Calculations on the Cd_Ga defect (site 6 of 8) in Ga4P3As (R3m, rhombohedral) (1/24 substitution) with PET-OMAD-S+D3(BJ) (machine-learned potential) yield a substitution energy of 1.38 eV. With r²SCAN+SOC, we obtain for the Pb_Al defect (site 1 of 3) in Sr2MgAu3Al4 (C222, orthorhombic) (1/12 substitution) a substitution energy of 0.91 eV.